Simulation summary

When InZn12 in I4/mmm is calculated with DFT (r2SCAN), the number of 3d electrons per zinc atom in filled states is 10, the EF-referenced center of mass of the occupied Zn 3d partial DOS is -7.93 eV, the number of 5s electrons per indium atom in filled states is 1.8, the EF-referenced center of mass of the occupied In 5s partial DOS is -5.10 eV, the number of 5p electrons per indium atom in filled states is 3.0 and the EF-referenced center of mass of the occupied In 5p partial DOS is -3.77 eV. When La2RuIn in Cmcm is calculated with DFT (r2SCAN), the number of 5s electrons per indium atom in filled states is 1.3, the EF-referenced center of mass of the occupied In 5s partial DOS is -5.36 eV, the number of 5p electrons per indium atom in filled states is 1.9 and the EF-referenced center of mass of the occupied In 5p partial DOS is -1.65 eV. We ran DFT (r2SCAN) on Sn3Sc5P in P6_3/mcm and found that its number of 3p electrons per phosphorus atom in filled states is 3.9 and its EF-referenced center of mass of the occupied P 3p partial DOS is -3.40 eV. We ran DFT (r2SCAN) on YNbRh2Bi2 in Pmn21 and found that its number of 4d electrons per yttrium atom in filled states is 2.1, its band center ε_4d − E_VBM of occupied Y states is -2.23 eV, its number of 4d electrons per niobium atom in filled states is 4.0, its band center ε_4d − E_VBM of occupied Nb states is -2.37 eV, its number of 4d electrons per rhodium atom in filled states is 8.4 and its band center ε_4d − E_VBM of occupied Rh states is -2.71 eV.